[r2SCAN meta-GGA] Li3NiS8 in R-3: calculated density = 2.79 g cm⁻³, E_hull (compound itself excluded from the hull) = 127 meV atom⁻¹, cohesion energy = 3.28 eV/atom, DOS at EF = 0.51 per eV per atom
[HSEsol] MgIn4Se7 in No. 4: atomic volume = 28 Å³ per atom